Calculated properties

## BeZnSTe [R3m]
DFT-PBEsol results
calculated band gap: 0.73 eV

## Li2BaGeSe2S2 [Fmm2]
r2SCAN+SOC results
energy of formation: -1.40 eV per atom

## HgBiAs [R3m]
PET-OMat-S (machine-learned potential) results
remark: doubtful: it relaxed to a cell whose proportions differ from the given one's by over 8%
lowest optical phonon at the zone centre (negative if imaginary): 24.22 cm⁻¹

## Mg3AsBr3 [Pm]
DFT-PBEsol results
lowest optical phonon at the zone centre (negative if imaginary): 33.39 cm⁻¹
mean electronic relative permittivity: 4.002
long-wavelength refractive index (mean over directions): 2.001

## Ba2Bi2O7 [Imma]
DFT-HSE06 results
remark: without LO-TO splitting
top optical phonon: 666 cm⁻¹

## Li2ZnBr3Cl [Cm]
DFT-PBEsol results
mean electronic relative permittivity: 3.067
long-wavelength refractive index (mean over directions): 1.751

## LuScB2O6 [R-3], -0.5% uniaxial strain along [0001]
CAM-B3LYP results
calculated smallest direct gap: 9.968 eV
energy relative to the unstrained cell: 0.122 meV/atom
uniaxial stress, positive in tension: -0.733 GPa

## ScAu4 [I4/m], +1.6% uniaxial deformation along [110]
DFT-r2SCAN results
density of states within about 0.2 eV of the Fermi level: 0.276 states/eV per atom
energy relative to the unstrained cell: 1.321 meV/atom
uniaxial stress, positive in tension: 1.552 GPa

## NbNiAl2 [Pmmn]
DFT-PBEsol results
elastic Debye temperature: 487.6 K

## Ca4PBr5 [C2/m]
PET-OMat-S (machine-learned potential) results
volume: 31.6 Å³ per atom

## WRuIr2 [I4/mmm]
MACE-MPA-0 (machine-learned potential) results
volume: 14.7 Å³ per atom

## Al2SnO5 [Cmcm]
DFT-r2SCAN results
energy of formation: -2.67 eV per atom

## CaAuCuSi2 [I-4m2], in the unit cell of CaNiCuSi2
DFT-PBEsol results
density of states within about 0.2 eV of the Fermi level: 0.262 states/eV per atom
Drude plasma energy (mean over directions): 5.806 eV
Drude plasma energy (in the basal plane): 5.565 eV
Drude plasma energy (along c): 6.260 eV
resistivity times mean free path, ρλ (mean over directions): 13.20 10⁻¹⁶ Ω m²
resistivity times mean free path, ρλ (in the basal plane): 14.52 10⁻¹⁶ Ω m²

## CsRbH2Cl4 [I422]
DFT-r2SCAN results
lowest optical phonon at the zone centre (negative if imaginary): 36.13 cm⁻¹
mean electronic relative permittivity: 2.398
long-wavelength refractive index (mean over directions): 1.548
birefringence (extraordinary less ordinary index): -0.097

## TaNbRu4Rh2 [P4/mmm]
DFT-PBEsol results
resistivity at 300 K: 11.9 μΩ cm

## CdInGaSe2Te2 [C2], P = 2 GPa
DFT-PBEsol results
volume: 28.5 Å³ per atom

## Ge4F4IBr3 [Cm]
rVV10 results
volume: 23.0 Å³ per atom

## Sr2PdPtAs2 [Pc]
SOGGA results
density of states within about 0.4 eV of the Fermi level: 0.408 states/eV per atom

## NaIrSe2 [P-3m1]
TASK results
hole mass (harmonic mean over directions): 0.899 m_e

## tellurium trioxide [Pnna]
DFT-r2SCAN results
static permittivity: 8.6

## BaCaAu4Si4 [Cmmm]
DFT-r2SCAN results
energy of formation: -0.48 eV per atom

## Mg2HgZn5Se8 [P3m1], +1.5% uniaxial deformation along [11-20]
DFT-HSE06 results
calculated band gap: 1.48 eV

## MgScZn [P-62m]
PET-OMat-S (machine-learned potential) results
lowest optical phonon at the zone centre (negative if imaginary): 108.2 cm⁻¹

## SnHg4Se4Te [I-4m2]
DFT-PBEsol results
density of states within about 0.2 eV of the Fermi level: 0.210 states/eV per atom